Calculated properties

A surface O atom (bonded to Si, and to Hf of the adsorbate; 0.3 Å below the adsorbate-free surface's top heavy atom) beside the adsorbed product of the step O-Hf(C5H5)(NMe2)2* + MeOH → O-Hf(C5H5)(NMe2)(OMe)* + HNMe2 (earlier: HfCp(NMe2)3 binds at O-H and loses NMe2 as HNMe2) on α-cristobalite SiO2(101) with 4.9 single silanols per nm² (coverage 0.61 per nm²) was studied in r2SCAN+rVV10 (remark: the product may have lower forms), where its O–Si bond length equals 1.59 Å and its O–Hf bond length to the adsorbate equals 1.96 Å.